First-principles data

Compound  Symmetry  Method  Average bond length from In to its 2 closest atoms [angstrom]
orthorhombic scandium indium zinc nitride Sc3InZn2N2  Amm2, No. 38  r2SCAN  2.645